[HSE06@PBE] ferroelectric LiNbO3 [R3c]: computed bandgap energy = 5.46 eV; vs lab value: band gap = 4.0 eV (approximate)
[PBEsol0] Li3PS4 (100) [I-42m], film 13.9 angstroms in thickness: computed bandgap energy = 3.88 eV
[GGA-PBEsol] Hf4Ni4Pb3Si [P-43m]: computed bandgap energy = 0.35 eV
[rev-vdW-DF2] Tl3Pb (0001) [P6_3/mmc], film 5.6 angstroms in thickness: computed bandgap energy = 0.00 eV